1. monoclinic Bi5Y6Se (C2/m), (010) face, terminated by Y2Bi2 over Y2BiSe: r2SCAN+rVV10 work function 3.88 eV
2. tetragonal CoRh2Sb, (101) face, terminated by Sb over Rh: r2SCAN work function 4.53 eV
3. quadruple perovskite V4Pd3CaO12, (211) face, terminated by O over O and O: r2SCAN work function 5.71 eV
4. tetragonal Rh2ScSi2 (I4/mmm), (101) face, terminated by half a layer of Sc over Rh: r2SCAN work function 3.89 eV
5. orthorhombic Hf5B6 (Cmmm), (021) face, terminated by Hf over B: r2SCAN work function 3.82 eV
6. tetragonal Ga2MgSc2 (P4/mbm), (110) face, terminated by Sc over Ga: r2SCAN work function 3.21 eV
7. tetragonal Ir3Y5 (P4/ncc), (001) face, terminated by Ir over 2 Y, 4 Y and 4 Ir: r2SCAN work function 2.95 eV
8. rhombohedral Mo3N2 (R-3m), (0001) face, terminated by half a layer of N over Mo: r2SCAN work function 5.55 eV